First-principles data

FeSc2TaS6 (iron scandium tantalum sulfide) (space group P2_1/m, No. 11)
functional: r2SCAN+rVV10
net magnetic moment: 0.00 μB/atom

CaAgAs (calcium silver arsenide) (space group Pnma, No. 62)
functional: r2SCAN+rVV10
formation energy: -0.89 eV/atom